DFT results

Crystal & Symmetry & Theory & Result \\
\hline
Al3ZnTi2 & #65 & r2SCAN & modulus of rigidity (G) 85.8 GPa; elastic modulus 207 GPa; ν 0.21; ρ 4.33 g/cm^3; B 117 GPa; universal anisotropy index A^U 0.25 \\
BiCu2BaSb & #129 & r2SCAN+rVV10 & intraband plasma frequency 4.48 eV; root-mean-square Fermi velocity 7.78 ×10⁵ m/s; product of resistivity and mean free path 20.9 ×10⁻¹⁶ Ω m²; lowest plasma frequency ω_p 2.22 eV; maximum plasma frequency 5.26 eV; electrical resistivity times electron mean free path (ρ·λ) for transport along the best axis 15.7 ×10⁻¹⁶ Ω m² \\
InNiO3 & #62 & HSE06 & calculated bandgap E_g for a single spin orientation 3.92 eV \\
ZrMgBi2O6 & #146 & r2SCAN + SOC & spin-splitting energy ΔE (VB) 17 meV; energy separation of the spin-split conduction bands 260 meV; spin-splitting strength α in the conduction band 1.0 eV Å \\
IrOs2Nb & #123 & r2SCAN & atomic volume 14.8 Å3/atom \\
CsNiRhF6 & P312 & HSE06 & calculated lowest direct bandgap 4.63 eV \\
C12H12O6P2Pb & #15 & r2SCAN+rVV10 & Pugh's ratio B/G 2.13; speed of sound (longitudinal) 3.54 km s⁻¹; transverse acoustic velocity 1.90 km s⁻¹; v_m 2.12 km s⁻¹; Debye temp. 289 K; minimum lattice thermal conductivity κ_min 0.85 W/mK \\
BiAcCs2S4 & #10 & r2SCAN+rVV10 & m*_DOS (electrons) 0.62 m_e; effective density of states for electrons at room temperature 1.2e+19 cm⁻³; gap to the next-higher conduction band 0.89 eV; hole effective mass 0.89 m_e; hole DOS effective mass 1.1 m_e; valence band effective density of states N_v at room temperature 3e+19 cm⁻³ \\
AgN3O4 & #61 & HSE06 & calculated band gap 3.47 eV \\
Zr6O11 & #25 & HSE06 & calculated band gap 1.16 eV \\
YKTeSe & #160 & r2SCAN+rVV10 & 3p-projected electron count per K site in the occupied bands 6.0; occupied K 3p band center relative to the valence band maximum -13.75 eV; 4d-projected electron count per Y site in the occupied bands 1.8; 5s-projected electron count per Te site in the occupied bands 1.7; occupied Te 5s band center relative to the valence band maximum -10.03 eV; 5p-projected electron count per Te site in the occupied bands 4.8 \\
Sr3Ta2VO9 & P-3m1 & r2SCAN+U & avg. Bader vol. (Sr) 16.4 Å3; avg. Bader vol. (Ta) 8.9 Å3; avg. Bader vol. (V) 8.6 Å3; avg. Bader vol. (O) 13.1 Å3 \\